Q: What does DFT (r2SCAN) give for an O vacancy near the interface of amorphous Al2O3 on amorphous In3GaZn2O8 (2.3 Å into the amorphous In3GaZn2O8 from interface 1, at a site bonded to 2 Ga + 1 Zn) (remark: one site in one model; shallow levels aren't counted; includes a wider rearrangement of the stack; a lower structure may be missing)?
A: The equilibrium charge state over the entire bandgap of amorphous In3GaZn2O8 is 2 e.

Task: estimate the harmonic transition-state theory on optB88-vdW//rev-vdW-DF2 result for the reaction Ni(cyclo[CCHCHCHCH])(Cp)* → Ni(Cp)* + cyclo[CCHCHCHCH]* on Ni-terminated δ-Ni2Si(100) (axes b < a < c) (remark: the same calculation in rev-vdW-DF2 missed its lab check on barriers).
Answer: base-10 logarithm of the forward reaction rate constant in s⁻¹ at 200 °C 6.9, base-10 logarithm of the forward reaction rate constant in s⁻¹ at 300 °C 8.0, base-10 logarithm of the forward reaction rate constant in s⁻¹ at 400 °C 8.7 and log10(k_rev/s⁻¹) at 300 °C, per site at unit coverages 12.3

Q: What does transition-state theory with Eckart tunneling on PW6B95-D3(BJ)//ωB97X-D3(BJ) give for the vapor-phase ligand metathesis of SiH2I2 with Al(C2H5)3 giving SiHI2CH2CH3 and AlH(C2H5)2 (remark: not checked against measurements)?
A: The log10 of the bimolecular rate constant in cm³/(molecule·s) at 100 °C (high-pressure limit) is -22.6, the log10 of the bimolecular rate constant in cm³/(molecule·s) at 200 °C (high-pressure limit) is -21.3, the log10 of the bimolecular rate constant in cm³/(molecule·s) at 300 °C (high-pressure limit) is -20.4 and the log10 of the bimolecular rate constant in cm³/(molecule·s) at 400 °C (high-pressure limit) is -19.8.

Task: estimate the PBEsol on HSE06 geometries result for the point defect As(Si) in beta-trisilicon tetranitride (P63/m) (charge 0, spin 1/2, about Cs symmetry, nucleus: N with 3 Si at 1.72 to 1.74 Å, 4.52 Å from the atom with the most spin, mean of 2 alike) (remark: this charge is never the stable one).
Answer: a_iso(¹⁴N) 6.97 MHz, ¹⁴N anisotropic hyperfine constant b (A∥ = a + 2b) 0.52 MHz, quadrupolar coupling constant C_Q for nitrogen-14 -2.01 MHz and atomic spin population (Voronoi partitioning) 0.013 electrons

Q: What does HSE06 on r2SCAN geometries give for an O atom (neighbours Zn at 1.91 Å (which has 4 O), In at 2.05 Å (5 O), In at 2.07 Å (6 O), Zn at 2.44 Å (4 O); 2.58 Å from the defect) at an O vacancy holding two H (charge 0; as two H on metals; the missing O was bonded to 2 In, 1 Ga and 1 Zn; nearest metals Ga at 2.1 Å, In at 2.2 Å, Zn at 2.3 Å, In at 2.5 Å and Zn at 3.2 Å) in InGaZnO4 with an amorphous structure (remark: such values missed their lab check; a learned potential made the glass)?
A: The ¹⁷O quadrupole coupling constant (C_Q) is 4.81 MHz and the quadrupole asymmetry parameter η is 0.60.

Task: estimate the DFT (r2SCAN) result for the point defect Hg(Zr) in monoclinic zirconium(IV) oxide (net magnetization 1 μB (q = -1), 0 μB (q = -2)) (remark: one charge is never the lowest (negative U)).
Answer: generalized coordinate change ΔQ, charge states -1/-2 2.48 amu^½ Å and largest atomic displacement between the -1 and -2 charge states 0.13 Å

Task: estimate the hybrid DFT (HSE06) result for the point defect W(Al) in α-aluminum(III) oxide (remark: spin-orbit coupling matters here, and is left out; less sure for a partly filled d or f shell; the host's gap may be too narrow).
Answer: (0/-) charge transition level above the VBM 7.13 eV, (0/-) charge transition level below the CBM 0.98 eV, (-/2-) charge transition level above the VBM 7.61 eV and (-/2-) charge transition level below the CBM 0.50 eV

Q: What does optB88-vdW//r2SCAN+rVV10 give for the reaction [C11H19O2]* + HfCp(NMe2)3 → NMe2* + [C11H19O2]Hf(C5H5)(NMe2)2* (HfCp(NMe2)3 = (cyclopentadienyl)tris(dimethylamido)hafnium) at a full inhibitor layer of 2,2,6,6-tetramethyl-3,5-heptanedione (enol) (bound by Hthd → C11H19O2* + ½ H2; 1.3 per nm²) on bare Cu(111) (1.48 nm² cell) (remark: not checked against measurements; a product has no bond to the surface, and might desorb)?
A: The reaction energy from the separated reactants to the adsorbed products is -2.00 eV.

Q: What does DFT (PBEsol) give for polar orthorhombic ZrO2 whose cation sites are 3.12% Gd and 3.12% Sc, with 1.56% of the O sites vacant to compensate (at zero stress, single quasirandom Zr30GdScO63 supercell without domain walls, tensor axes: 1 long axis, 3 along P (P = 0 in fluorite)) (remark: not checked against measurements)?
A: The piezoelectric stress coefficient e33 is -1.39 C/m2, the piezoelectric stress coefficient e31 is -1.27 C/m2, the piezoelectric stress coefficient e32 is -1.57 C/m2, the piezoelectric stress coefficient e15 is -0.20 C/m2 and the piezoelectric stress coefficient e24 is 0.78 C/m2.

Q: What does ωB97M-V//ωB97X-D3(BJ) give for the gas-phase ion-pair formation e⁻ + Nb(NtBu)F3 → Nb(NtBu)F2⁺ + F⁻ + e⁻ (remark: not checked against measurements)?
A: The minimum energy thermochemically required for the reaction at 0 K is 10.48 eV.

Q: What does r2SCAN+rVV10 give for the reaction Ru(dmbd)(CO)3 → C9H9O3Ru* + H* (by C-H scission; Ru(dmbd)(CO)3 = tricarbonyl(2,3-dimethylbutadiene)ruthenium) at a full inhibitor layer of ethanol (bound by EtOH → C2H5O* + ½ H2; 5.7 per nm²), less one molecule per cell, on clean Ru(0001) (cell footprint 1.57 nm²) (remark: not checked against measurements; the inhibitors move aside, over an unknown barrier)?
A: The reaction energy from the separated reactants to the adsorbed products is 0.22 eV.

Task: estimate the DFT (r2SCAN) result for the point defect Pd(Si) in elemental silicon-I (net magnetization 0 μB (q = 0), 1 μB (q = -1)) (remark: the spin is unsure; this method missed its lab check).
Answer: (0/-) charge transition level above the VBM 0.69 eV and (0/-) charge transition level below the CBM 0.09 eV
When Si (Fd-3m) is measured, the defect level above the valence band is 0.34 eV (for Pd, acceptor) and the defect level below the conduction band is 0.23 eV (for Pd, acceptor, -/0).

Q: What does r2SCAN+rVV10 give for AlCl3 adsorbate on a fluorinated m-HfO2(-111) slab, 18.3 F atoms/nm² (molecular adsorption, coverage 0.76 nm⁻²) (remark: not checked against measurements; the surface is metastable, as it has a lower form; a bond of the surface opens)?
A: The adsorption energy relative to ½ Al2Cl6 is -0.82 eV.

Q: What does B3LYP-D4/C-PCM give for intermediate 2 of the aqueous Si(NH2)3-NH2 + NH2O⁻ reaction (silicon nitride cluster model, Si–N cleavage) (3 further explicit waters, etchant at 1 mol/L, associative path; at this point: adduct)?
A: The Si–N(leaving group) distance is 2.043 Å, the Si–O distance to the incoming group is 1.776 Å and the bond angle between the newly attached and departing groups is 175 °.

Task: estimate the DFT (PBEsol) result for wurtzite-type GaN ((0001) film, -3% biaxial strain, homogeneous polarization switching via the h-BN-like structure).
Answer: switched charge density along c divided by two (P_s) 146.5 μC cm⁻²

Task: estimate the rev-vdW-DF2 result for SiHCl* → SiH* + Cl* on Si-terminated HfSi(210) (b < c < a) (remark: not checked against measurements).
Answer: reaction energy relative to isolated adsorbed species, without coadsorbate interactions -0.16 eV